Simulation summary

BiLaGeO5 [Pbca, no. 61] was studied in r2SCAN, where its occupation n_2p per O atom equals 4.9 and its occupied O 2p band center relative to the valence band maximum equals -1.83 eV.
C4H5N2O3P [P21/c, no. 14] was studied in r²SCAN+rVV10, where its occupation n_2p per O atom equals 5.0, its occupied O 2p band center relative to the valence band maximum equals -3.34 eV, its occupation n_2p per N atom equals 3.6 and its occupied N 2p band center relative to the valence band maximum equals -4.15 eV.